Simulation summary

## sodium calcium copper bromide Na2CaCuBr5 [Cmc21]
r2SCAN+rVV10 shifted to the HSE06 gap results
RI at 589 nm (along a): 1.85
real part of the refractive index for E ∥ b at 589 nm: 1.84
refractive index at 589 nm for light polarized along c: 1.84

## ordered Ba0.2Ca0.8Te [C2/m]
r2SCAN shifted to the HSE06 gap with spin–orbit coupling results
real part of the refractive index for E ∥ b at 589 nm: 2.62
refractive index for 589 nm light polarised at an angle of 54° to the a-axis: 2.62
n at 589 nm along the indicatrix axis 25° from the crystallographic c axis: 2.63

## potassium lithium cadmium bromide K2LiCdBr5 [Cmc21]
r2SCAN+rVV10 shifted to the HSE06 gap results
RI at 589 nm (along a): 1.82
real part of the refractive index for E ∥ b at 589 nm: 1.83
refractive index at 589 nm for light polarized along c: 1.80

## K8O3Br2 [C2/m]
r2SCAN+rVV10 shifted to the HSE06 gap results
refractive index for 589 nm light polarised at an angle of 49° to the a-axis: 1.71
real part of the refractive index for E ∥ b at 589 nm: 1.73
n at 589 nm along the indicatrix axis 30° from the crystallographic c axis: 1.73

## Ba3Sr4(BO3)3F5 [P63mc]
r2SCAN shifted to the HSE06 gap results
n(E ⊥ c) at 589 nm: 1.67
refractive index at 589 nm for light polarized along c: 1.70

## K2PoCl8 [C2/m]
r2SCAN shifted to the HSE06 gap with spin–orbit coupling results
real part of the refractive index for E ∥ b at 589 nm: 1.83
refractive index for 589 nm light polarised at an angle of 24° to the a-axis: 1.84
n at 589 nm along the indicatrix axis 49° from the crystallographic c axis: 2.12

## K2MnW3O12 [R-3m]
r2SCAN+U shifted to the HSE06 gap results
n(E ⊥ c) at 589 nm: 2.28
refractive index at 589 nm for light polarized along c: 2.45

## bismuth telluride Bi2Te3 [R-3c]
r2SCAN+rVV10 shifted to the HSE06 gap results
n(E ⊥ c) at 589 nm: 5.09
refractive index at 589 nm for light polarized along c: 5.18
lab value: Bi2Te3 (R-3m): refractive index = 9.2; Bi2Te3 (phase not stated): refractive index = 9.2 (single crystal, in the basal plane, over 8-14 um wavelength)